We ran DFT-PBEsol on ordered Sn0.25Ge0.75O2 in Cmmm (remark: without LO-TO splitting) and found that its highest optical phonon frequency at Γ is 803 cm^-1. We ran rev-vdW-DF2 on Mg3H4O5 in P-3m1 (-2% uniaxial strain along [1-100]) and found that its average volume per atom is 8.2 A^3/atom. When SnGe2Se3 in C2/m (+2.25% (010) biaxial strain, out-of-plane dimension fixed) is calculated with MACE-MPA-0 (machine-learned potential), the strain energy Es is 8.927 meV per atom and the avg. in-plane stress (+ = tension) is 2.266 GPa. We ran DFT (LDA) on Ba3RuTi2O9 in P4/mmm (remark: doubtful) and found that its density of states within about 0.4 eV of the Fermi energy is 0.251 states/eV per atom and its largest local spin magnetic moment μ_spin is 0.002 μB.